Si₀.₆₃Mg₀.₃B₀.₀₇O₁.₆₆₅ glass by r2SCAN with HSE06's shift (remark: a learned potential made the glass) → theoretical E_Tauc 6.41 eV, refractive index at 633 nm 1.540
As₃₉S₆₁ glass by r2SCAN with HSE06's shift (remark: a learned potential made the glass; this method failed a lab check: Tauc gap, between like materials) → theoretical E_Tauc 2.21 eV
Zr₀.₇₅Ba₀.₁₄Al₀.₁₁OxNy glass (N/(N+O) = 0.42) by r2SCAN with HSE06's shift (remark: a learned potential made the glass) → theoretical E_Tauc 3.23 eV, refractive index at 633 nm 2.358
Ge₂₄Sb₂₅Te₅₁ glass by r2SCAN with HSE06's shift (remark: a learned potential made the glass; this method failed a lab check: Tauc gap, between like materials) → theoretical E_Tauc 0.482 eV
Al₀.₇₃B₀.₁₁Si₀.₀₈Ti₀.₀₈O₁.₅₈ glass by r2SCAN with HSE06's shift (remark: a learned potential made the glass) → theoretical E_Tauc 4.36 eV, refractive index at 633 nm 1.695
amorphous Zr85Hf15 oxynitride with 33% N by r2SCAN with HSE06's shift (remark: a learned potential made the glass) → theoretical E_Tauc 3.31 eV, refractive index at 633 nm 2.460
As₃₀Se₄₈Sn₆Te₁₆ glass by r2SCAN with HSE06's shift (remark: a learned potential made the glass; this method failed a lab check: Tauc gap, between like materials) → theoretical E_Tauc 1.20 eV
Ge₃₅Si₁₆Te₄₉ glass by r2SCAN with HSE06's shift (remark: a learned potential made the glass; this method failed a lab check: Tauc gap, between like materials) → theoretical E_Tauc 0.512 eV
amorphous Zr56Ti23Al21 oxide by r2SCAN with HSE06's shift (remark: a learned potential made the glass) → theoretical E_Tauc 4.54 eV, refractive index at 633 nm 2.142
amorphous Ta60Hf31Al9 oxide by r2SCAN with HSE06's shift (remark: a learned potential made the glass) → theoretical E_Tauc 4.80 eV, refractive index at 633 nm 2.070
Ta₀.₅₈Ba₀.₃₄Al₀.₀₈O₁.₉₁ glass by r2SCAN with HSE06's shift (remark: a learned potential made the glass) → theoretical E_Tauc 5.12 eV, refractive index at 633 nm 1.920
Ge₁₆Sb₁₁Se₇₃ glass by r2SCAN with HSE06's shift (remark: a learned potential made the glass; this method failed a lab check: Tauc gap, between like materials) → theoretical E_Tauc 1.57 eV
SiOxNy glass (N/(N+O) = 0.59) by r2SCAN with HSE06's shift (remark: a learned potential made the glass) → theoretical E_Tauc 4.65 eV, refractive index at 633 nm 1.810
Hf₀.₉₄Si₀.₀₆OxNy glass (N/(N+O) = 0.32) by r2SCAN with HSE06's shift (remark: a learned potential made the glass) → theoretical E_Tauc 3.78 eV, refractive index at 633 nm 2.288
Si₀.₃₇P₀.₂₇B₀.₂₁Al₀.₁₅O₁.₉₅₅ glass by r2SCAN with HSE06's shift (remark: a learned potential made the glass) → theoretical E_Tauc 7.57 eV, refractive index at 633 nm 1.500
Ge₂₃Se₇₇ glass by r2SCAN with HSE06's shift (remark: a learned potential made the glass; this method failed a lab check: Tauc gap, between like materials) → theoretical E_Tauc 1.75 eV